DFT results

With HSE06 hybrid DFT, we obtain for cubic CrAsTe (001) (space group P2<sub>1</sub>3) (6.3 Å film) (remark: doubtful: the k-points may have missed a band edge, or a crossing of bands) a calculated electronic band gap of 0.84 eV.